{"compound": "HF attack on the Si–N bond of Si(SiH3)2(NH2)–NHSiH3 (SiRN cluster model) in water", "system": "microsolvated by 3 extra waters, 1 mol/L etchant, associative route", "method": "r2SCAN-D4/SMD//B3LYP-D4", "remark": "this method missed its lab check; no saddle was found, so a constrained structure stands in for it; in ωB97M-V/SMD it lies below a neighboring minimum, so is no barrier from that side", "Gibbs energy ΔG of the Si–N bond-breaking transition state TS3 at 25 °C referenced to infinitely separated reactants [kJ/mol]": -2.5}
{"compound": "α-cristobalite SiO2(101) with 4.9 single silanols per nm²", "system": "band of the C-H stretch of CH bonded to two C and O (one mode per cell) at the reacting site after the step O-SiMe3* + AlMe2(OiPr) → O-AlMe(OiPr)* + SiMe4 (earlier: SiMe3(NMe2) binds at O-H and loses NMe2 as HNMe2), 1.6 nm² cell", "method": "rev-vdW-DF2", "remark": "such values missed their lab check in r2SCAN+rVV10; the product may have lower forms", "harmonic wavenumber [1/cm]": 2868}